3C-SiC (F-43m) containing 1.5×10²¹ cm⁻³ of substitutional Te_Si (3.12% of the Si sublattice), periodic array of neutral dopants, at the undoped r2SCAN lattice, site symmetry -43m by r²SCAN (remark: the same calculation in HSE06 missed its lab check; another form is close in energy, and other methods may prefer it) -> [m_opt(SOC) − m_opt(no SOC)]/m_opt(no SOC) for the rigid-band pristine host with the same number of electrons 0.0 %
dissociation of CH2OH* into HCHO* and H* on Si-terminated hexagonal MoSi2(10-11) by optB88-vdW//rev-vdW-DF2 (remark: the same calculation in rev-vdW-DF2 missed its lab check; the surface itself rearranges) -> forward barrier E_a,fwd, referenced to the adsorbed reactant 0.78 eV
Mo(N(CH3)2)4 adsorbed on Mo(110) precovered with 11.4 O per nm², 1.75 nm² cell by RPBE//rev-vdW-DF2 (remark: the same calculation in rev-vdW-DF2 missed its lab check on clean surfaces; includes a transfer of charge that depends on the cell, and is probably overstated; an adsorbed state may be short-lived; it may split as it lands; the layer has a lower arrangement that the search missed) -> adsorption energy E_ads (negative = bound) -0.78 eV
bare monoclinic ZrO2(-111), top Zr atom (originally bonded to 6 O) carrying 3 CF3COO (the surface has 3 H on its O atoms), 1.33 nm² cell by r²SCAN+rVV10 (remark: a state may be metastable) -> Bader atomic charge of Zr 2.72 e, Q_Bader(ligands, total) -2.33 e, Zr atom outward displacement 0.16 Å, minimum Zr-surface bond length 2.11 Å, no. of Zr-surface bonds left 5
H impurity at an interstitial site in the Σ75 asymmetric GB of fcc Cu, θ = 52.2°, (3 -4 0)/(2 -11 10), site ranked 48 of 151 from the most stable by a learned potential, 1.04 solute atoms per nm² by GGA-PBEsol (remark: not checked against measurements) -> impurity segregation energy from the most stable site in the copper bulk (negative if the impurity is bound) -0.07 eV
amorphous In-Ga oxide (In:Ga = 3:1), O atom (bonded to 3 In and 1 Ga; 3.30 Å from the defect) at an O vacancy (charge +2; the missing O was bonded to 3 In; nearest metals In at 2.3 Å, In at 2.4 Å, In at 2.5 Å, In at 2.8 Å and Ga at 3.7 Å) by LAK on r²SCAN geometries (remark: such values missed their lab check; a learned potential made the glass) -> ¹⁷O quadrupole coupling C_Q (eQV_zz/h) -1.89 MHz
low-density a-InGaZnO4 model with ρ = 5.24 g·cm⁻³, In atom (neighbours O at 2.04, 2.09, 2.10, 2.11 and 2.26 Å; nearest metal Zn at 2.85 Å; 6.44 Å from the defect) at an O vacancy holding one H (charge 0; as H on metal; the missing O was bonded to 2 Ga and 2 Zn; nearest metals Ga at 1.7 Å, Zn at 2.5 Å, Ga at 2.9 Å, In at 3.3 Å and Zn at 3.5 Å) by r²SCAN (remark: a learned potential made the glass; this form is never the stable one in HSE06) -> N_s↑ − N_s↓ in the atom's PAW sphere 0.002 electrons, on-site p spin magnetisation within the PAW radius 0.002 electrons, d-orbital spin population in the atom's PAW sphere 0.001 electrons
Si3N4 (amorphous, with F and NH, rearranged), one impact of a neutral 50 eV Ar atom, incident along the normal, on a line that passes 1.77 Å from H 0.7 Å above the top and 1.30 Å from N at the top, slab at 0 K, depths below the host's highest atom, negative above it by r²SCAN molecular dynamics (remark: one trajectory, not a mean; a learned potential made the glass) -> distance from the impinging particle to its closest neighbor after 25 fs of simulation time 1.52 Å, distance from the impinging particle to its closest neighbor after 33.1 fs of simulation time 1.96 Å, distance from the impinging particle to its closest neighbor after 58.3 fs of simulation time 2.00 Å, distance from the impinging particle to its closest neighbor after 100.8 fs of simulation time 2.27 Å, distance from the impinging particle to its closest neighbor after 157.3 fs of simulation time 2.73 Å, distance from the impinging particle to its closest neighbor after 190.2 fs of simulation time 3.42 Å